formula  symmetry  functional  remark  lowest optical phonon at the zone centre (negative if imaginary) [cm⁻¹]
Bi2 La6 Zn1  P-62m  DFT (PBEsol)  -  27.47
Tl2MnSnCl6  R-3  SevenNet-0 (machine-learned potential)  not the ground state  11.82
Ca1 Mg3 Zn1  P2_1/m  MACE-MPA-0 (machine-learned potential)  -  80.74
MgHf2Ni2  P4/mbm  DFT (PBEsol)  -  55.92
Cu4 S4 Zr1  I-42m  MACE-MPA-0 (machine-learned potential)  -  73.09
In2SiS3  P-1  rVV10  -  33.55
O5 Sc6  C2/m  DFT (PBEsol)  -  197.8
Bi1 Ca1 Cu1  P4/nmm  SevenNet-l3i5 (machine-learned potential)  -  33.66
TlSe-type KInS2  I4/mcm  DFT (PBEsol)  -  74.78
Ag2 Ba3 Mg1  P4/mmm  SevenNet-l3i5 (machine-learned potential)  -  32.09
Nb1 Ni1 Si1  P4/nmm  MACE-MPA-0 (machine-learned potential)  -  126.3
Ca1 Mn1 Ni1 P2  I-4m2  DFT (PBEsol)  -  197.0
Pb2CdSSe2  Imm2  PET-OMat-S (machine-learned potential)  -  -31.27
MgY2Ag  P4/mmm  DFT (PBEsol)  -  91.66
Al4 Cr1  I4/m  SevenNet-l3i5 (machine-learned potential)  doubtful: it relaxed to a cell whose proportions differ from the given one's by over 8%  177.7
Ag1 F6 Te1  Fm-3m  DFT (PBEsol)  -  35.61
Ge3 Ni1 Pt5  Amm2  DFT (PBEsol)  -  52.84
K5AuCl4  C2/m  DFT (PBEsol)  -  39.51
ZrTiFe2  P4/mmm  EAM (force field)  -  160.8
Cd1 Pb1 Sn1 Te3  Imm2  PET-OMat-S (machine-learned potential)  -  -39.84
Mo11 Ti1  Cmmm  MACE-MPA-0 (machine-learned potential)  -  142.9
BaIrGa2  R-3m  PET-OMat-S (machine-learned potential)  -  63.65
Ni2 Pd2 Zn3  R-3m  DFT (PBEsol)  -  93.65
Al1 Cr1 Cu1  P4/nmm  SevenNet-l3i5 (machine-learned potential)  -  102.8
Cu4 Pt5 W1  P4/mmm  DFT (PBEsol)  -  42.50
Cs1 Hg1 Na1 Te2  I-4m2  WC  -  48.24
Al4 Ir1 Ni2 Pt1  I4mm  MACE-MPA-0 (machine-learned potential)  -  84.30
Ge1 W1 Zr1  Pnma  DFT (PBEsol)  -  100.1
Al2 Co3 Cu1  P4mm  PET-OMat-S (machine-learned potential)  -  137.2
C2 Mg1 S1 Sc4  P-6m2  PET-OMat-S (machine-learned potential)  -  77.04
Fe3AlGe  R-3m  MACE-MPA-0 (machine-learned potential)  -  103.2
WCo5Al4  P4/mmm  DFT (PBEsol)  -  86.82